Computed values

Crystal & Symmetry & Case & Method & Remark & E_ads of NH3 (r2SCAN) [eV] \\
\hline
Pd2Ni14B(111) surface & I4/mmm & slab: large & r2SCAN meta-GGA & - & -1.38 \\
Pt16Co8BP3(100) surface & P4mm & - & r2SCAN meta-GGA & - & -1.16 \\
CdIr5NiMgB2 & P2/m & - & r2SCAN meta-GGA & −1.51 eV and −1.24 eV on other faces & -1.55 \\
gamma′-vanadium(V) oxide(100) surface & Pnma & - & r2SCAN meta-GGA & - & -1.07 \\
IrRu2Pt2CuO12(010) surface & Cmmm & slab: large & r2SCAN meta-GGA & - & -2.07 \\